Formula  Symmetry  Theory  N(E) within ~0.4 eV of EF [states/eV per atom]
MgRuO₄  P2/c  DFT (PBEsol)  0.618